Simulation summary

Calculations on MgScPtZn (F-43m) with HSE06 hybrid DFT yield a bulk elastic modulus of 101 GPa.

With DFT (PBEsol), we obtain for Rb3GaP2O8 (C2/m) a bulk elastic modulus of 71 GPa.